interstitial O near the interface of HfO2 on Ge(001), 5.9 Å into the amorphous HfO2 from interface 1, the upper (001) face of Ge against HfO2, bonded to 3 Hf + 1 O at charge 0, bonded to 3 Hf at charge -2
functional: DFT (r2SCAN)
remark: one site in one model; a metastable level in HSE06; the same calculation in HSE06 missed its lab check
transition level above valence band of Ge (0/-1): 0.25 eV

interstitial H near the GeO₂/Ge(001) interface, interface 2, 2.5 Å deep in Ge, 1 bonded O neighbours when charged +1, 1 bonded Ge when charged -1
functional: DFT (r2SCAN)
remark: one site in one model; a metastable level in HSE06; includes a wider rearrangement of the stack; not converged with the cell's size; its depth differs with its charge; the same calculation in HSE06 missed its lab check
transition level above valence band of Ge (+1/0): 0.20 eV

interstitial H near the interface of pseudomorphic Ge on Si(001), bonded to 2 Si (charge +1) or 1 Si (charge -1), 4.1 Å into Si from interface 1
functional: DFT (r2SCAN)
remark: one site in one model; one charge is only metastable; its depth differs with its charge; the same calculation in HSE06 missed its lab check
transition level above valence band of Ge (+1/0): -0.27 eV
transition level above valence band of Ge (+1/-1): -0.34 eV

a Ge dangling bond (backed by three Ge) with N in place of the Ge near the interface of SiO2 on Ge(001), 1.0 Å into the Ge from interface 2
functional: TASK
remark: one site in one model; the same calculation in HSE06 missed its lab check
transition level above valence band of Ge (0/-1): 0.68 eV

interstitial H near the interface of Al2O3 on Ge(001), 0.5 Å into the amorphous Al2O3 from interface 2, the lower (001) face of Ge against Al2O3, bonded to 1 O at charge +1, bonded to 1 O at charge -1
functional: hybrid DFT (HSE06)
remark: one site in one model; the H stays a proton, with its electrons on the stack's own atoms; not converged with the cell's size; this method missed its lab check
transition level above valence band of Ge (+1/-1): 0.64 eV
transition level below conduction band of Ge (+1/-1): 0.02 eV
transition level above valence band of amorphous Al2O3 (+1/-1): 2.90 eV
transition level below conduction band of amorphous Al2O3 (+1/-1): 2.54 eV